Calculated properties

Ti2Nb2CN (No. 6) (constrained to the Hf2Ti2CN lattice) was studied in GGA-PBEsol, where its dimensionless electron–phonon coupling λel-ph equals 0.426 and its electron mean free path λ (300 K) equals 3.783 nm. MoHfB2 (No. 38) (constrained to the TaMoB2 lattice) was studied in r²SCAN, where its dimensionless electron–phonon coupling λel-ph equals 0.115 and its electron mean free path λ (300 K) equals 27.83 nm. TiSi4TaC6 (No. 156) (+1.2% (10-10) biaxial strain) was studied in r²SCAN (remark: doubtful), where its dimensionless electron–phonon coupling λel-ph equals 0.733 and its electron mean free path λ (300 K) equals 3.091 nm. TiGeSi (No. 43) was studied in r²SCAN, where its dimensionless electron–phonon coupling λel-ph equals 0.322 and its electron mean free path λ (300 K) equals 10.99 nm.